Task: estimate the DD-PBE0 + transition-state theory with r2SCAN prefactors result for oxygen vacancy in amorphous In–Ga–Zn–O (In:Ga:Zn = 10:1:1) (site-averaged) (remark: a learned potential made the glass; not checked against measurements).
Answer: log10 of the lowest-barrier hop's rate per second (charge +2, the vacancy moves, at 100 °C) 6.3, log10 of the lowest-barrier hop's rate per second (charge +2, the vacancy moves, at 250 °C) 8.2 and log10 of the lowest-barrier hop's rate per second (charge +2, the vacancy moves, at 400 °C) 9.3